trigonal CoNiCuAl₃ in P3m1, ε_biax = -1.6% in the (112̄0) plane by r²SCAN → strain perpendicular to the (112̄0) plane 0.994 %
W2IrCo in I4/mmm by HSE (remark: doubtful: it includes the strain energy of another functional's geometry) → ΔHf 0.07 eV/atom
Zn₂SiO₄-III in Pnma, ε_biax = -0.5% in the (010) plane by DFT-LDA → computed direct gap Eg,dir 2.724 eV [measured: unstrained Zn2SiO4 (willemite, R-3): band gap 5.4 eV]
rhombohedral Lu₂RuNi₃ in R3̄m, ε_biax = -2.4% in the (101̄0) plane by r²SCAN+rVV10+SOC → density of states N(E) averaged over approximately EF ± 0.2 eV 0.878 states/eV per atom
orthorhombic AlGaCO in Pmm2 by HISS → average volume per atom 11.4 A^3/atom
tetragonal Sc₃In₂N₅ in I4/mmm by GGA-PBEsol → Debye temperature ΘD from the average sound velocity 660.6 K
trigonal AlBN₂ in P3m1, ε_biax = -0.5% in the (0001) plane by r²SCAN (remark: without LO-TO splitting) → ω_max(Γ) 1024 cm^-1
cubic Co₇Ag in Fm3̄m, constrained to the Co₇Cu lattice by DFT-LDA → computed band-gap energy 0.00 eV
cubic V₂MoRe in F4̄3m by r²SCAN → ΔHf -0.28 eV/atom
rhombohedral Ag₂PbGeCl₆ in R3 by HSE → computed band-gap energy 4.29 eV
orthorhombic GdLuCo₂Si₂ in Imma by MACE-MPA-0 (machine-learned potential) → average volume per atom 17.3 A^3/atom
trigonal Na₂CdS₂ in P3m1 by r²SCAN → length of lattice vector a 4.358 Å, unit-cell edge length c 6.732 Å, volumetric mass density 3.337 g/cc, nearest-neighbor distance averaged over all atoms 2.660 Å
tetragonal Zr₂PtNiGe₂ in P4̄m2 by DFT-LDA → average electron effective mass 0.75 m_e
cubic ZrAuCuAl in F4̄3m by HSE → density of states N(E) averaged over approximately EF ± 0.2 eV 0.304 states/eV per atom, average Fermi velocity 7.465 10⁵ m/s, Hill-averaged shear modulus GH 34.05 GPa, E_VRH 94.52 GPa, elastic modulus C11 166.4 GPa, elastic modulus C12 128.0 GPa
rhombohedral Al₃InS₆ in R3 by GGA-PBEsol → ΔHf -0.97 eV/atom
trigonal NbTa₂W₃ in P3̄m1 by PET-OMat-S (machine-learned potential) → average volume per atom 17.1 A^3/atom